Calculated properties

Compound	Space group	Method	Remark	Net magnetic moment [μB per atom]
Li2CeP2	#164	DFT (r2SCAN)	-	0.0
CuAlHfSe4	#82	DFT (r2SCAN)	-	0.0
ilmenite-type CuVO3	R-3	r2SCAN+U	-	0.0
BiCl3	#63	r2SCAN+rVV10	-	0.0
TiWB4	#71	DFT (r2SCAN)	-	0.0
La2MoO6	#121	r2SCAN+U	-	0.0
SrPd2As2	#139	DFT (r2SCAN)	-	0.0
ZnInAlSe4	#160	r2SCAN+rVV10	-	0.0
YRh4In4	R-3m	DFT (r2SCAN)	-	0.0
Sc2PoO2	#139	r2SCAN+rVV10	-	0.0
K3B6O10Br	#160	DFT (r2SCAN)	-	0.0
CrVO5	#31	r2SCAN+U	the magnetic order is undecided	0.1
ZnIn2Se4	I-4	DFT (r2SCAN)	-	0.0
BaSr2Pd3	#63	r2SCAN+rVV10	-	0.0
hexagonal LaBr3	-	r2SCAN+rVV10	-	0.0
NdScTe3	#63	DFT (r2SCAN)	4f moments left out	0.0
Lu2MgSe4	R-3m	DFT (r2SCAN)	-	0.0
GdTiAs	I4/mmm	DFT (r2SCAN)	-	0.0
Ca3LaBi3	#161	r2SCAN+rVV10	-	0.0
TaRhTe4	#31	r2SCAN+rVV10	-	0.0
YAgSe2	#19	DFT (r2SCAN)	-	0.0
PbGeF6	#148	DFT (r2SCAN)	-	0.0
Th2PtCu3Sn4	P-4m2	DFT-PBE	-	0.0
Ta3WB4	#38	DFT (r2SCAN)	-	0.0
Au3PS4	#31	DFT-PBE	-	0.0
Nd2AlO3N	I4mm	DFT (r2SCAN)	4f moments left out	0.0
L10 PdCd	-	DFT-PBEsol	-	0.0
LaRh3B2	#12	DFT (r2SCAN)	-	0.0
CsTc2P2	I4/mmm	DFT-PBE	-	0.0
ordered IrGa0.25Al0.75	#139	DFT (r2SCAN)	-	0.0
WAl	P4/nmm	DFT-PBE	-	0.0
BaNi2P2	I4/mmm	DFT-PBE	-	0.0